Simulation summary

r2SCAN predicts that CaYAgSn (F-43m) has an electron occupation of the 5p subshell per tin atom of 3.6 and an EF-referenced center of mass of the occupied Sn 5p partial DOS of -2.41 eV. r2SCAN predicts that Ag3Zn7Al (P3m1) has an electron occupation of the 4d subshell per silver atom of 9.8, an EF-referenced center of mass of the occupied Ag 4d partial DOS of -5.39 eV, an electron occupation of the 3d subshell per zinc atom of 10, an EF-referenced center of mass of the occupied Zn 3d partial DOS of -7.90 eV, an electron occupation of the 3p subshell per aluminum atom of 3.4 and an EF-referenced center of mass of the occupied Al 3p partial DOS of -4.02 eV. r²SCAN+rVV10 gives C34H20F4O2 (P-1) an electron occupation of the 2p subshell per carbon atom of 2.5, an occupied C 2p band centre relative to the VBM of -6.37 eV, an electron occupation of the 1s subshell per hydrogen atom of 0.6, an occupied H 1s band centre relative to the VBM of -7.52 eV, an electron occupation of the 2p subshell per oxygen atom of 3.9 and an occupied O 2p band centre relative to the VBM of -6.75 eV. r2SCAN predicts that CuAgIn (Pnma) has an electron occupation of the 5p subshell per indium atom of 2.6 and an EF-referenced center of mass of the occupied In 5p partial DOS of -3.60 eV. r2SCAN gives MoPt2Zn (P4/mmm) an electron occupation of the 4d subshell per molybdenum atom of 5.2, an EF-referenced center of mass of the occupied Mo 4d partial DOS of -3.18 eV, an electron occupation of the 5d subshell per platinum atom of 9.0, an EF-referenced center of mass of the occupied Pt 5d partial DOS of -4.21 eV, an electron occupation of the 3d subshell per zinc atom of 10 and an EF-referenced center of mass of the occupied Zn 3d partial DOS of -7.76 eV. r²SCAN+rVV10 gives PbLa3I3 (I4132) an electron occupation of the 6s subshell per lead atom of 1.4, an EF-referenced center of mass of the occupied Pb 6s partial DOS of -8.71 eV, an electron occupation of the 6p subshell per lead atom of 2.9, an EF-referenced center of mass of the occupied Pb 6p partial DOS of -1.82 eV, an electron occupation of the 5d subshell per lanthanum atom of 2.2 and an EF-referenced center of mass of the occupied La 5d partial DOS of -2.68 eV. r²SCAN+U gives K2UPuO6 (Fm-3m) an electron occupation of the 6d subshell per plutonium atom of 1.4, an occupied Pu 6d band centre relative to the VBM of -3.44 eV, an electron occupation of the 5f subshell per plutonium atom of 4.8, an occupied Pu 5f band centre relative to the VBM of -1.39 eV, an electron occupation of the 2p subshell per oxygen atom of 4.7 and an occupied O 2p band centre relative to the VBM of -2.68 eV. r²SCAN+rVV10 predicts that BiSn4Te5 (I4/m) has an electron occupation of the 5p subshell per tin atom of 2.0, an electron occupation of the 5s subshell per tellurium atom of 1.8, an EF-referenced center of mass of the occupied Te 5s partial DOS of -12.04 eV, an electron occupation of the 5p subshell per tellurium atom of 4.3 and an EF-referenced center of mass of the occupied Te 5p partial DOS of -3.61 eV. r2SCAN gives CaLaCo2Ge4 (Amm2) an electron occupation of the 4s subshell per germanium atom of 1.4, an EF-referenced center of mass of the occupied Ge 4s partial DOS of -8.74 eV, an electron occupation of the 4p subshell per germanium atom of 3.0 and an EF-referenced center of mass of the occupied Ge 4p partial DOS of -3.01 eV. r2SCAN predicts that BaSr2Mg2Ga2 (R-3m) has an electron occupation of the 5p subshell per barium atom of 6.0, an EF-referenced center of mass of the occupied Ba 5p partial DOS of -14.04 eV, an electron occupation of the 4s subshell per gallium atom of 1.6, an EF-referenced center of mass of the occupied Ga 4s partial DOS of -5.68 eV, an electron occupation of the 4p subshell per gallium atom of 3.8 and an EF-referenced center of mass of the occupied Ga 4p partial DOS of -1.04 eV. r2SCAN predicts that YCu2AgP2 (P-3m1) has an electron occupation of the 4d subshell per yttrium atom of 2.2, an electron occupation of the 3d subshell per copper atom of 9.7, an EF-referenced center of mass of the occupied Cu 3d partial DOS of -3.63 eV, an electron occupation of the 4d subshell per silver atom of 9.9, an EF-referenced center of mass of the occupied Ag 4d partial DOS of -5.02 eV and an electron occupation of the 3p subshell per phosphorus atom of 4.2. r2SCAN gives Y2Ni3Sn5 (Cmc21) an electron occupation of the 4d subshell per yttrium atom of 2.3, an EF-referenced center of mass of the occupied Y 4d partial DOS of -3.01 eV, an electron occupation of the 3d subshell per nickel atom of 8.9, an EF-referenced center of mass of the occupied Ni 3d partial DOS of -2.35 eV, an electron occupation of the 5s subshell per tin atom of 1.4 and an EF-referenced center of mass of the occupied Sn 5s partial DOS of -8.09 eV. r2SCAN gives La7Ru2Sn2 (Imm2) an electron occupation of the 5d subshell per lanthanum atom of 2.1, an EF-referenced center of mass of the occupied La 5d partial DOS of -1.71 eV, an electron occupation of the 4f subshell per lanthanum atom of 0.2, an EF-referenced center of mass of the occupied La 4f partial DOS of -1.48 eV, an electron occupation of the 4d subshell per ruthenium atom of 7.4 and an EF-referenced center of mass of the occupied Ru 4d partial DOS of -1.97 eV. r2SCAN predicts that LaZrPd2 (P4/mmm) has an electron occupation of the 4d subshell per palladium atom of 9.2 and an EF-referenced center of mass of the occupied Pd 4d partial DOS of -3.57 eV. r2SCAN predicts that YGaSi (Imma) has an electron occupation of the 4d subshell per yttrium atom of 2.2, an EF-referenced center of mass of the occupied Y 4d partial DOS of -2.58 eV, an electron occupation of the 4s subshell per gallium atom of 0.9, an EF-referenced center of mass of the occupied Ga 4s partial DOS of -7.96 eV, an electron occupation of the 4p subshell per gallium atom of 2.4 and an EF-referenced center of mass of the occupied Ga 4p partial DOS of -3.51 eV. r2SCAN predicts that WRh9Ga2 (P4/mmm) has an electron occupation of the 4p subshell per gallium atom of 2.1 and an EF-referenced center of mass of the occupied Ga 4p partial DOS of -3.88 eV.